Formula  Symmetry  Case  Functional  Result
ordered Mg0.5Zn0.5S  P3m1, No. 156  +2% [1-100] uniaxial strain  DFT-PBEsol  lowest optical phonon at the zone centre (negative if imaginary) 73.39 cm⁻¹; mean lattice thermal conductivity at 300 K 14.49 W/(m K); lattice thermal conductivity across the c axis at 300 K 15.72 W/(m K); lattice thermal conductivity along the c axis at 300 K 12.03 W/(m K); mean lattice thermal conductivity at 300 K with a single isotope of each element 15.05 W/(m K)
MoGeO2  C2/m, No. 12  (010) plane strained biaxially by -2%  hybrid DFT (HSE06)  lowest optical phonon at the zone centre (negative if imaginary) 75.80 cm⁻¹